First-principles data

Task: estimate the r²SCAN result for a Ga atom (bonded to 4 O; 3.89 Å from the defect) at an O vacancy (charge +2; the missing O was bonded to 2 Ga and 1 Zn; nearest metals Ga at 1.9 Å, Zn at 2.1 Å, Ga at 2.6 Å, Ga at 3.4 Å and Ga at 3.4 Å) in amorphous In-Ga-Zn oxide (In:Ga:Zn = 1:4:1) (remark: not checked against measurements; a learned potential made the glass; includes a lasting rearrangement of the glass; without the cell's charged background, about 0.2 eV higher per unit of positive charge; with the core hole its sign may differ).
Answer: Ga 1s binding energy shift without final-state effects, relative to the Ga average in the defect-free film -0.15 eV and initial-state gallium 1s core-electron binding energy minus that of the same atom without the defect -0.07 eV